Computed values

Within PET-MAD-S 1.6 (machine-learned potential), MoNb3 in Fm-3m is found to have a volume per atom of 17.5 Å³ per atom.
Within r2SCAN+rVV10, In4AuPd in P4/mmm is found to have a volume per atom of 22.3 Å³ per atom.
In3Ir2Ti3 in P-62m was studied in LDA, where its volume per atom equals 16.9 Å³ per atom.
Zr2P2O in C2/m was studied in SG4, where its volume per atom equals 18.0 Å³ per atom.
V6Ge2P in P-62m was studied in PET-OMat-S (machine-learned potential), where its volume per atom equals 13.6 Å³ per atom.
Within PBEsol, TiZr2HfN4 in Cmmm is found to have a volume per atom of 11.2 Å³ per atom.
InPdPtSc in F-43m (-3.6% (111) biaxial strain) was studied in r2SCAN, where its volume per atom equals 16.8 Å³ per atom.
zinc thiogallate in I-42m was studied in HSE06, where its volume per atom equals 21.1 Å³ per atom.